Calculated properties

[r²SCAN+rVV10] NaO3RbTi [No. 63]: density = 3.86 g/cm³, energy above competing phases = -20 meV/atom, cohesive energy = 5.28 eV/atom
[r²SCAN with spin-orbit coupling] Br3Cl3CuNb [No. 146]: overall share of the conduction edge's spins on one axis in r2SCAN = 63 %, valley splitting of the valence edge in r2SCAN = 0.000 meV